Calculated properties

With transition-state theory on ωB97M-V//r2SCAN+rVV10 with a CCSD(T) cluster correction, we obtain for the reaction GeH3* → GeH* + H2(g) (elimination from an adsorbed fragment; the group's H leaves with one of its own H atoms) at two bonded surface atoms (Ge-GeH3 and Ge-H) on otherwise H-covered Ge(110) (1.36 nm² cell) (remark: not checked against measurements; a higher saddle may lie on the way; a lower path may exist; the surface rearranged as it relaxed) a log10[k(300 °C)/s⁻¹] of -2.8, a log10[k(400 °C)/s⁻¹] of -0.4 and a log10[k(500 °C)/s⁻¹] of 1.4.
With transition-state theory on HSE06-D3(BJ)//r2SCAN+rVV10, we obtain for the etch step (*O)3Si(OCH3) + HF(g) + HF(g) → (*O)2SiF(OCH3) + *OH + HF(g) (HF breaking the Si-O back bond, with a second HF as the proton's relay) on α-cristobalite SiO2(101) with a surface OCH3 density of 4.9 nm⁻² (periodic slab with a lateral area of 1.63 nm²) (remark: r2SCAN+rVV10 missed its lab check on barriers; the products lie above the transition state) a log₁₀[k(25 °C)/s⁻¹] for reaction from the adsorbed complex of -10.2, a log₁₀[k(250 °C)/s⁻¹] for reaction from the adsorbed complex of -1.2 and a log₁₀[k(600 °C)/s⁻¹] for reaction from the adsorbed complex of 3.5.
With transition-state theory on HSE06-D3(BJ)//r2SCAN+rVV10, we obtain for the etch step *InF + HF(g) → *InF-F + H (on 1 P), where F is shared with In (HF splitting its H-F bond; once the site has reacted with 1 HF) on clean InP(110) (lateral cell area of 1.47 nm²) (remark: not checked against measurements; a barrierless path may exist; a higher saddle may lie on the way; a lower path may exist) a log10 of the rate coefficient in s⁻¹ for crossing the activation barrier from the adsorbed state, 25 °C of 1.5, a log10 of the rate coefficient in s⁻¹ for crossing the activation barrier from the adsorbed state, 250 °C of 6.7 and a log10 of the rate coefficient in s⁻¹ for crossing the activation barrier from the adsorbed state, 600 °C of 9.5.
With transition-state theory on rev-vdW-DF2//r2SCAN+rVV10, we obtain for the reaction AlMe2(OiPr) → AlMe(OiPr)* + Me* (dissociative adsorption) on bare Cu(111) (0.88 nm² cell) (remark: r2SCAN+rVV10 missed its lab check on barriers) a lg(k/s⁻¹), adsorbed state → TS, at 100 °C of 7.4, a lg(k/s⁻¹), adsorbed state → TS, at 200 °C of 8.5, a lg(k/s⁻¹), adsorbed state → TS, at 300 °C of 9.2 and a lg(k/s⁻¹), adsorbed state → TS, at 400 °C of 9.7.
Calculations on the etch step *AsH2 + *AsH → *As + AsH3(g) (AsH3 forming from AsH2 and a neighbouring AsH; once the site has reacted with 3 HBr) on clean In0.5Ga0.5As(110) surface (periodic slab with a lateral area of 1.46 nm²) with transition-state theory on rev-vdW-DF2//r2SCAN+rVV10 (remark: not checked against measurements; a higher saddle may lie on the way; the alloy is an ordered stand-in; the initial surface may have a lower form) yield a barrier-crossing rate constant at 25 °C, expressed as log10(k/s⁻¹) of -12.4, a barrier-crossing rate constant at 250 °C, expressed as log10(k/s⁻¹) of -1.2 and a barrier-crossing rate constant at 600 °C, expressed as log10(k/s⁻¹) of 4.9.
With transition-state theory on HSE06-D3(BJ)//r2SCAN+rVV10, we obtain for the reaction Bi (second layer) + Si (top layer) → Bi (top layer) + Si (second layer) (direct exchange between the top two layers; the two bonded atoms swap places directly, with no adatom or vacancy to help) on clean Si(001)-2x1 (2.36 nm² slab cell) (remark: not checked against measurements; its electronic state is in doubt) a log10 k (s⁻¹) for barrier crossing starting from an intermediate, 400 °C of 7.0, a log10 k (s⁻¹) for barrier crossing starting from an intermediate, 600 °C of 8.5, a log10 k (s⁻¹) for barrier crossing starting from an intermediate, 800 °C of 9.4 and a log10 k (s⁻¹) for barrier crossing starting from an intermediate, 1000 °C of 10.0.
With transition-state theory on HSE06-D3(BJ)//r2SCAN+rVV10 with a ωB97M-V cluster correction, we obtain for the reaction N-InMe2* + N2H4 → N-InMe(NHNH2)* + CH4 (co-reactant's ligand exchange; following N-H* + InMe3 → N-InMe2* + CH4; the grafted In is bonded to one N and two NH2 of the surface) on (0001) face of β-Si3N4 bearing 6.0 NH2 and 6.0 NH per 100 Å² (periodic cell with a 1.50 nm² cross section) (remark: r2SCAN+rVV10 missed its lab check on barriers; other bonds change too) a log10(kf/s⁻¹) at 100 °C starting from the adsorbed pre-reaction complex of -7.7, a log10(kf/s⁻¹) at 200 °C starting from the adsorbed pre-reaction complex of -3.6, a log10(kf/s⁻¹) at 300 °C starting from the adsorbed pre-reaction complex of -0.9 and a log10(kf/s⁻¹) at 400 °C starting from the adsorbed pre-reaction complex of 0.9.
Calculations on the reaction Ga(CH3)3(g) + H* → Ga(CH3)2* + CH4(g) (exchange with a surface group; the molecule's C atom bonds to the surface group's H atom, and the rest of the molecule stays on the surface) at a surface N adatom on H-covered 2×2 GaN(0001) with adsorbed N adatoms (1.05 nm² slab cell) with transition-state theory on HSE06-D3(BJ)//r2SCAN+rVV10 (remark: not checked against measurements; a lower path may exist) yield a lg(k/s⁻¹), adsorbed state → TS, at 700 °C of 7.4, a lg(k/s⁻¹), adsorbed state → TS, at 900 °C of 8.4 and a lg(k/s⁻¹), adsorbed state → TS, at 1100 °C of 9.1.
Calculations on the etch step (*NH)(*O)SiF2 + HF(g) + HF(g) → (*O)SiF3···*NH2 + HF(g) (HF adding across the Si-N back bond, with a second HF as the proton's relay; once the site has reacted with 1 HF) on non-crystalline Si2N2O with functional groups at areal densities of 1.7 nm⁻² (NH2), 3.4 nm⁻² (OH) and 3.4 nm⁻² (NH) (starting coordination of the Si site: 2 F at 1.58, 1.60 Å + 1 O at 1.62 Å + 1 N at 1.68 Å, A_cell = 1.18 nm²) with transition-state theory on r2SCAN+rVV10 (remark: this method missed its lab check on barriers; a higher saddle may lie on the way; a proton is already shared or passed in the adsorbed state; its edge-sharing tetrahedra may be unusually reactive; one patch of a glass that a learned potential made; one site of one small amorphous model; the surface is metastable, as it has a lower form) yield a log₁₀[k(25 °C)/s⁻¹] for reaction from the adsorbed complex of -10.5, a log₁₀[k(250 °C)/s⁻¹] for reaction from the adsorbed complex of -0.8 and a log₁₀[k(600 °C)/s⁻¹] for reaction from the adsorbed complex of 4.4.
Calculations on the reaction F* + H* → HF(g) (recombinative desorption) at facing atoms of two dimer rows (Ge-F and Ge-H) on (001)-(2×1) surface of Si, clean away from the reaction site (2.36 nm² slab cell) with transition-state theory on RPBE//r2SCAN+rVV10 (remark: r2SCAN+rVV10 missed its lab check on barriers; a state with two lone dangling bonds may have a lower, spin-polarized form) yield a log10[k(400 °C)/s⁻¹] of 2.8, a log10[k(600 °C)/s⁻¹] of 5.3, a log10[k(800 °C)/s⁻¹] of 6.9 and a log10[k(1000 °C)/s⁻¹] of 7.9.
With transition-state theory on RPBE//r2SCAN+rVV10, we obtain for the reaction O-H* + O-Al(iBu)2* → (O)2Al(iBu)* + isobutane (later ligand exchange; following O-H* + Al(iBu)3 → O-Al(iBu)2* + isobutane; the grafted Al is bonded to one O and one OH of the surface) on hydroxylated α-Al2O3(0001), with 15.3 bridging OH per nm² (periodic cell with a 1.37 nm² cross section) (remark: r2SCAN+rVV10 missed its lab check on barriers) a lg(k/s⁻¹) for passage through the transition state at 100 °C of 4.6, a lg(k/s⁻¹) for passage through the transition state at 200 °C of 6.4, a lg(k/s⁻¹) for passage through the transition state at 300 °C of 7.6 and a lg(k/s⁻¹) for passage through the transition state at 400 °C of 8.4.
Calculations on the reaction F* + BF2* → BF3 (ligand's removal by a reducing agent's fragment; following BF3 → BF2* + F*; the grafted B is bonded to one Pt of the surface) on pristine Pt(111) surface (1.07 nm² slab cell) with transition-state theory on RPBE//r2SCAN+rVV10 (remark: not checked against measurements; its electronic state is in doubt; the saddle may be that of another motion) yield a log10[k(100 °C)/s⁻¹] of 8.8, a log10[k(200 °C)/s⁻¹] of 9.6, a log10[k(300 °C)/s⁻¹] of 10.1 and a log10[k(400 °C)/s⁻¹] of 10.4.